Na2O8IBr (I-4m2) by DD-r²SCANH → calculated band gap 6.7 eV
monoclinic LuI₃O₉ (P2₁/c, #14), constrained to the EuI₃O₉ lattice by LDA+U → calculated band gap 3.1 eV